Computed values

formula	system	theory	result
gaseous GaMe(vinyl)	name: methyl(vinyl)gallium	ωB97X-D3(BJ)	Hirshfeld charge on the Ga atom 0.33 e; Hirshfeld charge on the methyl ligand -0.16 e; Hirshfeld charge on the vinyl ligand -0.17 e; Hirshfeld spin population on the Ga atom 0.74; Hirshfeld spin population on the methyl ligand 0.14; Hirshfeld spin population on the vinyl ligand 0.12
gaseous GaCl2⁻	singlet, anion of: gallium dichloride	ωB97X-D3(BJ)	Hirshfeld charge on the Ga atom -0.05 e; Hirshfeld charge on each Cl atom -0.47 e
gaseous GaI⁻	doublet, anion of: gallium monoiodide	ωB97X-D3(BJ)	Hirshfeld charge on the Ga atom -0.47 e; Hirshfeld charge on the I atom -0.53 e; Hirshfeld spin population on the Ga atom 0.91; Hirshfeld spin population on the I atom 0.09
gaseous GaH(NH3)	name: amminehydridogallium	ωB97X-D3(BJ)	Hirshfeld charge on the Ga atom 0.03 e; Hirshfeld charge on the lone H on the central Ga -0.23 e; Hirshfeld charge on the ammine ligand 0.20 e